Calculated properties

alpha-stannous oxide (P4/nmm, tetragonal), uniaxially strained by -1.2% along [110] by HSE06+D3(BJ) -> energy relative to the unstrained cell 1.564 meV/atom, uniaxial stress, positive in tension -2.446 GPa
N-niobia, -1.5% (100) biaxial strain by DFT (r2SCAN) -> energy relative to the unstrained cell 5.121 meV/atom, mean in-plane stress, positive in tension -3.863 GPa
Ge₃As₂Sb (C2/m, monoclinic), -1.5% (001) biaxial strain by PBEsol+D3 (remark: doubtful: it relaxed to a cell whose proportions differ from the given one's by over 8%) -> energy relative to the unstrained cell 4.696 meV/atom, mean in-plane stress, positive in tension -2.187 GPa
Zr3Pt2NiGe3 (P3m1), -0.5% biaxial strain in the (11-20) plane by PET-OMAD-S (machine-learned potential) -> energy relative to the unstrained cell 0.711 meV/atom, mean in-plane stress, positive in tension -1.241 GPa